Computed values

missing oxygen atom in the amorphous InGaZnO4 network, averaged over the O sites of 1 Ga + 3 Zn type; r2SCAN (remark: a learned potential made the glass; not checked against measurements); energy relative to the average O site (charge +2): -0.08 eV